Simulation summary

Calculations on Cl on the C site in β-silicon carbide (charge state +2, 1 unpaired electron) with DFT (r2SCAN) yield a distance from Cl to Si (the 4 nearest Si) of 2.31 Å and a stretching force constant between Cl and Si (the 4 nearest Si) of 1.6 eV/Å².